DFT results

| Crystal | Symmetry | Theory | Result |
|---|---|---|---|
| InMg₄PSe₄ | Cmc2₁ | r²SCAN+rVV10 | E_form -1.2 eV/atom |
| Cd3InCr8AsSe3S12 | Pm | HSE06 | theoretical energy gap 1.3 eV |
| AgMg₃Sb₃ | P3m1 | PET-MAD, harmonic, on a structure that the potential relaxed and DFT didn't | frequency of the softest zone-centre optic mode with a machine-learning interatomic potential (negative when imaginary) -87 cm-1; maximum phonon frequency at Γ from a machine-learned interatomic potential (no NAC) 255 cm-1; minimum phonon frequency over cell-doubling q-points with a machine-learned interatomic potential (negative values denote imaginary frequencies) -87 cm-1; largest imaginary phonon frequency from a machine-learning potential (given as negative, 0 if none) -87 cm-1; maximum phonon frequency (machine-learning potential) 304 cm-1 |
| GeKNbO₆Sr | P4/nmm | r2SCAN | magnetization M 0.0 μB/atom |
| Ba₄Ir₂O₁₂Ti | P6₃mc | r2SCAN | mass per unit volume 7.39 g/cm3; energy relative to competing phases 8 meV atom⁻¹; cohesive energy 5.52 eV/atom |
| O₁₂Pd₄Ru₅ | P2/m | r2SCAN | mass per unit volume 7.87 g/cm3; cohesive energy 4.76 eV/atom; DOS at the Fermi level 0.406 per eV per atom |
| Mn₅Ni₂Ti₂VZr₂ | Cm | r2SCAN | mass per unit volume 6.61 g/cm3; energy relative to competing phases 39 meV atom⁻¹; cohesive energy 4.46 eV/atom; DOS at the Fermi level 0.76 per eV per atom |
| BaIrO4 | P-1 | HSE06 | theoretical smallest direct gap 1.80 eV |